Computed values

[TASK] an O vacancy with added H near the interface of amorphous Al2O3 on bixbyite In2O3(001), 2.4 Å into the bixbyite In2O3 from interface 1 (remark: one site in one model; the passivant doesn't stay bonded at the defect; its depth differs with its charge; the same calculation in HSE06 missed its lab check): transition level above valence band of bixbyite In2O3 (+3/+1) = 1.58 eV